First-principles data

With DFT (r2SCAN), we obtain for the (010) surface of Mn2Rh3Si (space group Cmmm) (6.3 Å film) a workfunction of 4.61 eV.